DFT results

Cu3GaS4 (space group P-43m) | r2SCAN meta-GGA | modulus of elasticity in shear: 29 GPa | elastic modulus (E): 77 GPa